PBEsol+SOC run on Hf2TiN (Immm) finished: resistivity temperature coefficient α at 300 K = 0.39 % per K, electrical resistivity at 77 K = 4.1 uOhm cm, resistivity of a 8 nm nanowire along the most favorable of the three axes at 300 K = 26 uOhm cm, current-weighted carrier mean free path ℓ (300 K) = 5.8 nm, τ_Drude (300 K) = 13 fs, electronic thermal conductivity κ_e at 300 K estimated using the Wiedemann-Franz law = 26 W/mK
r²SCAN run on Ta3CoAl2C (Fd-3m) finished: resistivity temperature coefficient α at 300 K = 0.39 % per K, electrical resistivity at 77 K = 8.7 uOhm cm, resistivity of a 8 nm nanowire along the most favorable of the three axes at 300 K = 81 uOhm cm, current-weighted carrier mean free path ℓ (300 K) = 5.2 nm, τ_Drude (300 K) = 15 fs, electronic thermal conductivity κ_e at 300 K estimated using the Wiedemann-Franz law = 12 W/mK
r²SCAN run on VW4Si10 (I4/mmm) finished: resistivity temperature coefficient α at 300 K = 0.42 % per K, electrical resistivity at 77 K = 1.7 uOhm cm, resistivity of a 8 nm nanowire along the most favorable of the three axes at 300 K = 44 uOhm cm, current-weighted carrier mean free path ℓ (300 K) = 22 nm, τ_Drude (300 K) = 30 fs, electronic thermal conductivity κ_e at 300 K estimated using the Wiedemann-Franz law = 34 W/mK
r²SCAN run on SrYRh4 (F-43m) finished: resistivity temperature coefficient α at 300 K = 0.35 % per K, electrical resistivity at 77 K = 4.4 uOhm cm, resistivity of a 8 nm nanowire along the most favorable of the three axes at 300 K = 43 uOhm cm, current-weighted carrier mean free path ℓ (300 K) = 5.6 nm, τ_Drude (300 K) = 9.6 fs, electronic thermal conductivity κ_e at 300 K estimated using the Wiedemann-Franz law = 29 W/mK
r²SCAN run on Hf2RhAu3 (P4mm) finished: resistivity temperature coefficient α at 300 K = 0.34 % per K, electrical resistivity at 77 K = 10 uOhm cm, resistivity of a 8 nm nanowire along the most favorable of the three axes at 300 K = 49 uOhm cm, current-weighted carrier mean free path ℓ (300 K) = 6.2 nm, τ_Drude (300 K) = 9.2 fs, electronic thermal conductivity κ_e at 300 K estimated using the Wiedemann-Franz law = 16 W/mK
r²SCAN run on Zr2IrSi2 (P4/mbm) finished: resistivity temperature coefficient α at 300 K = 0.38 % per K, electrical resistivity at 77 K = 11 uOhm cm, resistivity of a 8 nm nanowire along the most favorable of the three axes at 300 K = 62 uOhm cm, current-weighted carrier mean free path ℓ (300 K) = 4.2 nm, τ_Drude (300 K) = 12 fs, electronic thermal conductivity κ_e at 300 K estimated using the Wiedemann-Franz law = 9.4 W/mK
r²SCAN run on VIr3 (Pm-3m) finished: resistivity temperature coefficient α at 300 K = 0.37 % per K, electrical resistivity at 77 K = 1.6 uOhm cm, resistivity of a 8 nm nanowire along the most favorable of the three axes at 300 K = 25 uOhm cm, current-weighted carrier mean free path ℓ (300 K) = 11 nm, τ_Drude (300 K) = 14 fs, electronic thermal conductivity κ_e at 300 K estimated using the Wiedemann-Franz law = 67 W/mK
r²SCAN run on LaIr2 (Fd-3m) finished: resistivity temperature coefficient α at 300 K = 0.34 % per K, electrical resistivity at 77 K = 11 uOhm cm, resistivity of a 8 nm nanowire along the most favorable of the three axes at 300 K = 99 uOhm cm, current-weighted carrier mean free path ℓ (300 K) = 6.4 nm, τ_Drude (300 K) = 14 fs, electronic thermal conductivity κ_e at 300 K estimated using the Wiedemann-Franz law = 14 W/mK